Simulation summary

Crystal, System, Method, Remark, log₁₀ of the second-order rate constant (cm³ molecule⁻¹ s⁻¹) in the infinite-pressure limit at 100 °C, log₁₀ of the second-order rate constant (cm³ molecule⁻¹ s⁻¹) in the infinite-pressure limit at 200 °C, log₁₀ of the second-order rate constant (cm³ molecule⁻¹ s⁻¹) in the infinite-pressure limit at 300 °C, log₁₀ of the second-order rate constant (cm³ molecule⁻¹ s⁻¹) in the infinite-pressure limit at 400 °C
abstraction Al(CH3)2Cl(g) + OH(g) → Al(CH2)(CH3)Cl(g) + H2O(g), -, transition-state theory with Eckart tunneling on PW6B95-D3(BJ)//ωB97X-D3(BJ), "in ωB97M-V at 300 °C it's limited by collisions, so only an upper bound; overstated, as the saddle lies below the reactants; the pair may be trapped as a complex", -9.2, -9.2, -9.1, -9.1
gas-phase addition of SiH4 to VOCl3 to form VH(SiH3O)Cl3, -, transition-state theory with Eckart tunneling on CCSD(T)//ωB97X-D3(BJ), "not checked against measurements; may be far slower at low pressure; its basis overbinds saddles with such heavy atoms, so the barrier is probably too low", -29.2, -25.8, -23.6, -22.0
the gas-phase ligand exchange TiF4 + SiH3N(CH3)2 → Ti(N(CH3)2)F3 + SiH3F, -, transition-state theory with Eckart tunneling on PW6B95-D3(BJ)//ωB97X-D3(BJ), "not checked against measurements; overstated, as the saddle lies below the reactants", -15.7, -15.6, -15.5, -15.4
the gas-phase protolysis SiCl4 + CH3OH → SiCl3OCH3 + HCl, -, transition-state theory with Eckart tunneling on r2SCAN-D4//ωB97X-D3(BJ), the same calculation in ωB97M-V missed its lab check on rates, -22.5, -20.7, -19.5, -18.6
"H + MoF5 → HF + MoF4 (abstraction, gas phase)", -, transition-state theory with Eckart tunneling on r2SCAN-D4//ωB97X-D3(BJ), not checked against measurements, -13.7, -13.1, -12.7, -12.5
the gas-phase oxidative addition Ru(C2H5)Cp(CO) + SiH2Cl2 → Ru(SiH2Cl)(C2H5)CpCl(CO), -, transition-state theory with Eckart tunneling on r2SCAN-D4//ωB97X-D3(BJ), "the same calculation in ωB97M-V missed its lab check on rates; part of the path wasn't followed, so the barrier may be higher; may be far slower at low pressure", -17.2, -16.9, -16.6, -16.4
gas-phase silylation Rh(CH2CHCHCH2)Cp + SiH4 → Rh(CH2CHCHCH2)(SiH3) + CpH, -, transition-state theory with Eckart tunneling on ωB97M-V//ωB97X-D3(BJ), "not checked against measurements; part of the path wasn't followed, so the barrier may be higher; a far lower saddle may exist; another path may be far faster", -32.6, -27.8, -25.1, -23.2
Ru(dmbd)(CO)2(g) + CH4(g) → RuH(dmbd)(CH3)(CO)2(g) (oxidative addition), "dmbd: 2,3-dimethylbutadiene", transition-state theory with Eckart tunneling on PW6B95-D3(BJ)//ωB97X-D3(BJ), the same calculation in ωB97M-V missed its lab check on rates; may be far slower at low pressure, -23.8, -21.6, -20.1, -19.1
gas-phase reaction HfCl4 + SiF(OSiH3)3 → HfCl3F + SiCl(OSiH3)3, second reactant: a molecular model of a fluoride; surface modeled: silica, transition-state theory with Eckart tunneling on r2SCAN-D4//ωB97X-D3(BJ), "not checked against measurements; another of the model's groups binds in the highest saddle, which may lie too low", -23.7, -22.1, -21.1, -20.3
"H + IrCl(CO)3 → HCl + Ir(CO)3 (abstraction, gas phase)", -, transition-state theory with Eckart tunneling on PBE0-D3(BJ)//ωB97X-D3(BJ), "not checked against measurements; overstated, as the saddle lies below the reactants; strong spin-orbit coupling is left out", -8.7, -8.6, -8.6, -8.6
the gas-phase abstraction Al(C2H5)3 + CH3 → Al(CH3CH)(C2H5)2 + CH4, -, transition-state theory with Eckart tunneling on PBE0-D3(BJ)//ωB97X-D3(BJ), -, -14.9, -14.5, -14.1, -13.8
gas-phase reaction NH3 + Si(OH)(OSiH3)3 → H2O + Si(NH2)(OSiH3)3, second reactant: a molecular model of a lone silanol; surface modeled: silica, transition-state theory with Eckart tunneling on r2SCAN-D4//ωB97X-D3(BJ), not checked against measurements, -33.6, -29.7, -27.1, -25.2